DFT results

PBEsol run on MnMo7 [P4/mmm], -0.8% biaxial strain in the (100) plane finished: DOS within ~0.2 eV of E_F = 0.852 states/eV per atom, spin polarisation of the electronic states near the Fermi level = 31.31 %, largest atomic spin magnetic moment = 1.651 μB, strain energy = 2.687 meV/atom, average in-plane stress (σ_xx + σ_yy)/2 (tensile > 0) = -3.441 GPa
vdW-DF run on bcc Sb, under 1 GPa pressure finished: DOS within ~0.2 eV of E_F = 0.694 states/eV per atom, Fermi velocity averaged over the Fermi surface = 12.95 10⁵ m/s
PBEsol run on CaIrO₃ [P6₃22, #182], under biaxial strain of +0.5% in the (0001) plane finished: DOS within ~0.2 eV of E_F = 0.550 states/eV per atom, strain energy = 0.392 meV/atom, average in-plane stress (σ_xx + σ_yy)/2 (tensile > 0) = 0.922 GPa
r2SCAN run on VN4 [P-1] (remark: not the ground state) finished: DOS within ~0.2 eV of E_F = 0.224 states/eV per atom, spin polarisation of the electronic states near the Fermi level = 6.50 %, largest atomic spin magnetic moment = 1.861 μB